r2SCAN+rVV10 gives tetragonal (P42/nmc) ZrO2 co-doped with 12.5 at.% La and 6.25 at.% Mo (cation basis) (stress-free, one quasi-random Zr26La4Mo2O64 cell) (remark: the tetragonal cell is distorted, and is tetragonal only on average) a ⟨Z*⟩ of La of 4.29 e, a ⟨Z*⟩ of Zr of 5.46 e, a ⟨Z*⟩ of Mo of 6.17 e and a ⟨Z*⟩ of O of -2.68 e.
r2SCAN+rVV10 predicts that tetragonal (P42/nmc) HfO2 with 12.5% La on the cation sublattice and 3.12% compensating vacancies on the O sublattice, dopant layers filling adjacent cation planes in turn perpendicular to the polar phase's a axis (stress-free, Hf28La4O62 cell) (remark: the tetragonal cell is distorted, and is tetragonal only on average) has a ⟨Z*⟩ of La of 4.27 e, a ⟨Z*⟩ of Hf of 5.22 e and a ⟨Z*⟩ of O of -2.63 e.